Computed values

Si$_{3}$N$_{4}$(0001) (β phase, NH$_{2}$: 6.0 nm⁻², NH: 6.0 nm⁻²), surface N atom (bonded to 2 H and 2 Si; donating 2 H bonds to N; 1.4 Å below the adsorbate-free surface's top heavy atom) beside the adsorbed product of the step N-WF5* + NH3 → N-WF4(NH2)* + HF (earlier: WF6 binds at N-H and loses F as HF), adsorbed at a surface density of 0.67 × 10¹⁴ per cm²; r²SCAN on r²SCAN+rVV10 geometries (remark: the product may have lower forms); Bader effective charge of nitrogen in the ground state: -1.82 e; Bader charge on core-ionised N, counting the hole's positive charge: -1.55 e
bare (10$\bar{1}$0) face of AlN, surface N atom (bonded to 3 Al, and to Ru of the adsorbate; level with the adsorbate-free surface's top heavy atom; one of 2 alike) beside intact adsorbed RuCp2, adsorbed at a surface density of 1.08 × 10¹⁴ per cm²; r²SCAN on r²SCAN+rVV10 geometries (remark: partly dissociated, with a bond stretched by over 18%); Bader effective charge of nitrogen in the ground state: -2.17 e; Bader charge on core-ionised N, counting the hole's positive charge: -1.67 e
amorphous SiO2 with 4.1 OH per nm², N atom (in a molecule with no bond to the surface; bonded to N and C; accepting an H bond from O) of intact adsorbed benzotriazole, coverage 0.69 per nm²; r²SCAN on r²SCAN+rVV10 geometries (remark: one small patch, and a learned potential made the glass; the surface is metastable, as it has a lower form); Bader effective charge of nitrogen in the ground state: -0.65 e; Bader charge on core-ionised N, counting the hole's positive charge: -0.75 e; increase in the adsorbate's Bader electron population with the core hole (an overestimate of the charge transfer): 0.12
HfO$_{2}$ (amorphous, 6.7 surface OH per nm²), N atom (bonded to C and N, and to Hf of the surface) of intact adsorbed 1,2,4-triazole, adsorbed at a surface density of 0.84 × 10¹⁴ per cm²; r²SCAN on r²SCAN+rVV10 geometries (remark: one small patch, and a learned potential made the glass); Bader effective charge of nitrogen in the ground state: -0.79 e; Bader charge on core-ionised N, counting the hole's positive charge: -0.79 e; increase in the adsorbate's Bader electron population with the core hole (an overestimate of the charge transfer): 0.16
bare Ru(0001), N atom (bonded to 3 F, and to Ru of the surface) of intact adsorbed NF3, coverage 0.99 per nm²; r²SCAN on r²SCAN+rVV10 geometries (remark: at best metastable, as a reacted form is lower); Bader effective charge of nitrogen in the ground state: 0.68 e; Bader charge on core-ionised N, counting the hole's positive charge: 0.25 e; increase in the adsorbate's Bader electron population with the core hole (an overestimate of the charge transfer): 1.08
hexagonal GaN, beryllium dopant on a gallium site ($\mathrm{Be_{Ga}}$), q = -1; r²SCAN; N Bader charge (mean of 4 atoms, 1.8 Å from defect centre): -1.73 e; Ga Bader charge (mean of 11 atoms, 3.1 Å from defect centre): 1.60 e; Bader atomic charge at a single N site (distance to defect centre: 3.3 Å): -1.61 e